Computed values

- O2Pt3S4 (#146): r²SCAN+D3(BJ) (remark: doubtful) energy relative to the composition-weighted average of PtO2 and PtS2 in their P-3m1 forms 61.01 meV per atom
- RbCsAg3AuAs2 (Cm), on the lattice of RbCsAg3AuP2: HISS+SOC calculated direct gap E_g,dir 1.592 eV
- lithium hafnium chloride (#162), lattice fixed to that of Li2HfBr6: rVV10 lowest zone-centre optic mode frequency (negative when imaginary) 66.06 cm⁻¹
- PtRh2YZr2 (#139): PET-MAD-S 1.6 (machine-learned potential) G_H 29.80 GPa, Young's modulus E in the Hill approximation 82.77 GPa, max. Γ phonon freq. (computed cell) 188.9 cm⁻¹, isotropic Poisson ratio (VRH) 0.389, v_L (polycrystal) 4.094 km/s, aggregate shear-wave velocity V_S 1.746 km/s
- Li3H3P2 (Pm): AFQMC cohesive energy per atom 2.782 eV per atom
- Ni2GaAl (P63/mmc): GGA-PBEsol atomic volume 12.6 Å3/atom
- GaH2N (#160): TASK calculated band-gap energy 4.90 eV
- AcTe6Tl3Y2 (#12): GGA-PBEsol max. Γ phonon freq. (computed cell) 158.0 cm⁻¹, energy relative to the composition-weighted average of AcTlTe2 and YTlTe2 in their R-3m forms 8.386 meV per atom
- CInNbV (#164): LDA (remark: doubtful: it includes the strain energy of another functional's geometry) formation energy per atom -0.46 eV per atom
- half-Heusler HfRhAs (F-43m): HSE lattice constant a 6.031 Å, density 10.79 g/cm^3, average nearest-neighbor distance 2.612 Å, avg. distance from Hf to its 4 NNs 2.612 Å
- NiPtSi2 (#99): rMS-RPBEl calculated band-gap energy 0.00 eV
- Au4Cr (#12), (001) biaxial strain, ε_∥ = +4.5%, ε_⊥ = 0: HSE calculated band-gap energy 0.00 eV
- potassium hexafluorotitanate(IV) (#225): HSE threshold energy for strong absorption (10 per micrometer) 7.539 eV, reflectance R at λ = 589 nm 3.320 %, refractive index at a wavelength of 589 nm 1.446, extinction coefficient at 589 nm 0.000, refractive index at a wavelength of 193 nm 1.623, extinction coefficient at 193 nm 0.000; vs measured: K2TiF6 (P-3m1): refractive index = 1.475 (at 589 nm)
- Ni4RhW (#216): HSE atomic volume 11.5 Å3/atom
- MgSc2Ta (#65): r²SCAN density of states within about 0.2 eV of the Fermi energy 1.039 states/eV per atom, mean carrier speed at the Fermi energy 2.636 10⁵ m/s, ħω_p (directional average) 3.645 eV, directionally averaged resistivity–mean free path product 13.37 10⁻¹⁶ Ω m²
- Al2AsP (#156), ε = +3% along [0001], all other strain components zero: GGA-PBEsol lowest zone-centre optic mode frequency (negative when imaginary) 88.61 cm⁻¹, mean electronic dielectric constant ε_∞ 9.047, zero-frequency electronic refractive index (directional average) 3.008
- AsLi3SSe3 (#8), lattice fixed to that of Li3SbSe3S: PET-MAD-S 1.6 (machine-learned potential) (remark: without LO-TO splitting) highest-frequency Γ mode without LO–TO splitting 362 cm⁻¹
- nickel stannate (#148): rigid-ion Morse (force field) lowest zone-centre optic mode frequency (negative when imaginary) 147.1 cm⁻¹
- BrCl3Fr6H2 (#8), (100) biaxial strain, ε_∥ = +3%, ε_⊥ = 0: r²SCAN lowest zone-centre optic mode frequency (negative when imaginary) 20.79 cm⁻¹, mean electronic dielectric constant ε_∞ 2.541, zero-frequency electronic refractive index (directional average) 1.594
- Mn5SbTe2 (#139): rVV10+SOC calculated band-gap energy 0.00 eV
- Pt5W (#155): GGA-PBEsol elastic tensor component C33 472.3 GPa, elastic tensor component C44 74.11 GPa, ħω_p (directional average) 3.393 eV, bare in-plane plasma frequency ω_p,ab 3.498 eV, c-axis Drude plasma frequency 3.171 eV, directionally averaged resistivity–mean free path product 12.73 10⁻¹⁶ Ω m²
- beta-molybdenum monoboride (#63), biaxial ε_∥ = +3.6%, (100) plane: HSEsol calculated band-gap energy 0.00 eV; vs measured: unstrained MoB (β, Cmcm): band gap = 0 eV (metallic, no gap)
- GaSi5 (#187): GGA-PBEsol (remark: without LO-TO splitting) highest-frequency Γ mode without LO–TO splitting 288 cm⁻¹
- TiMoNi (Fmmm): r²SCAN density of states within about 0.2 eV of the Fermi energy 0.971 states/eV per atom, ħω_p (directional average) 3.642 eV, directionally averaged resistivity–mean free path product 10.90 10⁻¹⁶ Ω m²